DFT results

Task: estimate the HSE06 result for Sc4RhPt2Zn(10-10) (#166) (film thickness 5.3 Å).
Answer: vacuum work function 3.37 eV

Task: estimate the HSE06 result for Ti5PtZn2(100) (#139) (film thickness 5.7 Å).
Answer: vacuum work function 4.08 eV

Q: What does HISS give for Ru4RhNi(11-20) (#156) (film thickness 4.0 Å)?
A: The vacuum work function is 4.24 eV.

Task: estimate the PBEsol result for a (110) thin film of Sc3AuAl2 (thickness ≈ 10 Å, Ga substituted for the outermost Al).
Answer: vacuum work function 3.90 eV

Task: estimate the LDA result for a two-dimensional (2D) nanosheet of Nb2Se3 (#156) (2-layer-thick film) (remark: doubtful).
Answer: vacuum work function 5.42 eV

Q: What does vdW-DF-cx give for RhPt2Zn(11-20) (#166) (film thickness 9.6 Å) (remark: doubtful)?
A: The vacuum work function is 4.51 eV.

Task: estimate the LDA result for a (001) thin film of rubidium (Rb) (thickness ≈ 11 Å, Cs substituted for the outermost Rb).
Answer: vacuum work function 2.17 eV

Q: What does r²SCAN give for a (100)-oriented surface of dimanganese boride (Mn2B) (#140) (film thickness 10.0 Å) (remark: doubtful)?
A: The vacuum work function is 3.49 eV.

Q: What does PBEsol give for RuRh2Pd(10-10) (#166) (film thickness 7.7 Å)?
A: The vacuum work function is 4.93 eV.

Task: estimate the HISS result for a (010) thin film of AlCu (~8 Å thick, indexed on the ordered crystal's axes).
Answer: vacuum work function 4.67 eV

Q: What does optB88-vdW give for CrNi4(110) (#87) (film thickness 11.7 Å)?
A: The vacuum work function is 4.20 eV.

Task: estimate the optB88-vdW result for LaPdSn2(001) (#63) (film thickness 6.9 Å).
Answer: vacuum work function 4.02 eV